crystal; symmetry; method; result
SrAg2Ga; R-3m; PBE; formation energy -0.29 eV per atom
monoclinic HfNbTi2O8; Pm; RPBE; net magnetic moment 0.06 μB per atom